PBE+D4 predicts that the (11$\bar{2}$0) Ga$_{2}$Al$_{3}$As$_{4}$Sb surface in #160 (slab thickness = 8.1 Å) has an EA of 4.2 eV.